DFT results

Calculations on tetragonal VGeW [No. 107] with r2SCAN+rVV10 yield a ΔH$_{f}$ of -0.04 eV per atom.
Calculations on orthorhombic SrMgPt$_{2}$Ga$_{4}$ [No. 38] with OFR2 (remark: doubtful: it includes the strain energy of another functional's geometry) yield a ΔH$_{f}$ of -0.63 eV per atom.
Calculations on tetragonal Al$_{5}$Y [No. 123] with BEEF-vdW yield a ΔH$_{f}$ of -0.13 eV per atom.
Calculations on hexagonal CsScS$_{2}$ [No. 194] with LDA yield a ΔH$_{f}$ of -1.89 eV per atom.
With rSCAN, we obtain for TaWRu3Co3 [P4mm] a ΔH$_{f}$ of -0.02 eV per atom.
Calculations on rhombohedral Pt$_{3}$In$_{2}$Te$_{2}$ [No. 166] with LDA (remark: doubtful: it includes the strain energy of another functional's geometry) yield a ΔH$_{f}$ of -0.20 eV per atom.
In the lab, LaAlO3 (perovskite, R-3c) shows a formation enthalpy of -1801.6 kJ/mol (298 K). Calculations on cubic LaAlO$_{3}$ [No. 221] with LDA yield a ΔH$_{f}$ of -3.66 eV per atom.
Calculations on trigonal Hf$_{3}$S$_{4}$Se$_{2}$ [No. 156] with HSE06+D3(BJ) yield a ΔH$_{f}$ of -1.76 eV per atom.
With LDA, we obtain for orthorhombic SrZnO$_{2}$ [No. 63] a ΔH$_{f}$ of -2.54 eV per atom.
With SevenNet-l3i5 (machine-learned potential), we obtain for orthorhombic MnCo$_{4}$Cd$_{2}$In [No. 47] (remark: doubtful: it relaxed to a cell whose proportions differ from the given one's by over 8%) a ΔH$_{f}$ of 0.26 eV per atom.
With r²SCAN, we obtain for Fe8Co2SnGe [I4/mmm] a ΔH$_{f}$ of 0.07 eV per atom.
Calculations on W2MoS5Te [Cm] with LDA (remark: doubtful: it includes the strain energy of another functional's geometry) yield a ΔH$_{f}$ of -0.88 eV per atom.
Calculations on tetragonal Hf$_{2}$Ta$_{2}$CN$_{3}$ [No. 99] with revTPSS yield a ΔH$_{f}$ of -1.34 eV per atom.
Experiment gives W2C (phase not stated) a formation enthalpy of -26.359 kJ/mol (298 K). Calculations on rhombohedral W$_{2}$C [No. 166] with HSE06 yield a ΔH$_{f}$ of 0.03 eV per atom.
With r²SCAN, we obtain for tetragonal TiRuAl$_{5}$ [No. 123] a ΔH$_{f}$ of -0.50 eV per atom.
Calculations on cubic Ba$_{2}$IrO$_{6}$ [No. 225] with PBEsol yield a ΔH$_{f}$ of -1.69 eV per atom.